DFT results

Calculations on aluminum at a substitutional site adjacent to beryllium at a substitutional site in diamond (C) (charge +1, spin 1, about C3v symmetry, nucleus: Be with 6 C at 1.66 to 1.85 Å and 1 Al at 1.94 Å, part of the defect, 3.46 Å from the atom with the most spin) with HSE06 yield a ⁹Be isotropic hyperfine interaction constant a of 0.72 MHz, a ⁹Be dipolar HFC constant A_dip (A∥ = A_iso + 2A_dip) of 0.05 MHz, a beryllium-9 nuclear quadrupole coupling constant (NQCC) of 1.17 MHz, a η_EFG of 0.00, a local spin population from Voronoi analysis of 0.016 electrons and an integrated s spin density inside the atomic PAW sphere of -0.001 electrons.